Computed values

Ba2LaRhO6 (No. 225) by DFT-HSE06 => calculated Eg^dir 1.45 eV
TiAgZn (P4/nmm) by DFT-r2SCAN => Ag–Zn nearest-neighbor distance 2.77 Å, smallest titanium–titanium separation d_min 2.82 Å
YPt3Sb (No. 107) by DFT-r2SCAN => plasma frequency 3.60 eV, rms band velocity at the Fermi level 5.03 ×10⁵ m/s, resistivity–mean free path product (ρλ) 19.4 ×10⁻¹⁶ Ω m², minimum plasma frequency 3.40 eV, maximum plasma energy ħω_p 3.98 eV, ρλ product along the best axis 17.5 ×10⁻¹⁶ Ω m²
La6P2Te3S (C2/m) by r2SCAN+rVV10 => band center ε_5s − EF of occupied Te states -11.85 eV, occupation n_5p per Te atom 4.4, band center ε_5p − EF of occupied Te states -3.54 eV, occupation n_3p per S atom 4.5, band center ε_3p − EF of occupied S states -4.62 eV